- Cu impurity at the Σ9 (114)[1-10] symmetric tilt grain boundary in face-centered cubic Rh, one Rh atom replaced by solute per 1.23 nm² of GB, 1.7 Å from the boundary plane: r2SCAN (remark: this method missed its lab check) impurity segregation energy with respect to the substitutional position in bulk Rh (negative = attractive) -0.25 eV